With r2SCAN with HSE06 band edges + a polaron self-interaction correction, we obtain for Cd on Ge's site in rutile GeO2 [P42/mnm] (in the growth that favours it most, with chemical potentials relative to the elements of -1.7 eV for Cd and -3.25 eV for Ge) (remark: not checked against measurements) an E_form at the VBM (q = -1) of 6.08 eV and a defect formation energy with E_F halfway between the VBM and CBM of 4.21 eV. Calculations on an In atom (bonded to 4 O; 3.77 Å from the defect) at an O vacancy (charge 0; the missing O was bonded to 3 In; nearest metals In at 1.8 Å, In at 2.0 Å, In at 2.6 Å, In at 3.5 Å and In at 3.8 Å) in amorphous In2O3 with LAK on r2SCAN geometries (remark: such values missed their lab check, which had only other elements; a learned potential made the glass; the structure isn't a minimum in HSE06; the sign means little, as η is near 1) yield a QCC C_Q for In-115 of -117 MHz. With r²SCAN, we obtain for an O atom (bonded to 1 In and 3 Zn; 2.44 Å from the defect) at interstitial H (charge -1; as a hydroxyl; nearest metals Zn at 2.4 Å, Zn at 2.4 Å, Zn at 2.7 Å, Zn at 2.8 Å and Zn at 2.9 Å) in amorphous In-Zn oxide (In:Zn = 1:3) (remark: not checked against measurements; a learned potential made the glass; it may ionize in a larger cell; metals trap two of the electrons, and in HSE06 such forms are almost never as stable as charge +1; includes a lasting rearrangement of the glass; without the cell's charged background, about 0.2 eV higher per unit of positive charge; with the core hole its sign may differ) an O 1s binding energy shift in the initial-state approximation, relative to the O mean in the pristine film of -0.09 eV and an O 1s BE shift (initial state only, same atom, defective minus pristine) of -0.05 eV. Calculations on an O vacancy defect near the interface of an amorphous Al₂O₃ film with a β-Ga₂O₃(2̄01) substrate (6.0 Å into the β-Ga2O3 from interface 1, at a site bonded to 4 Ga) with HSE06 (remark: one site in one model) yield a spin-only total magnetic moment of the supercell, charge state +1 of 1 μB, a minimum Ga–Ga distance across the vacancy (q = +1) of 3.26 angstrom and a Hirshfeld spin moment of the Ga atom carrying the most spin, charge state +1 of 0.36 μB.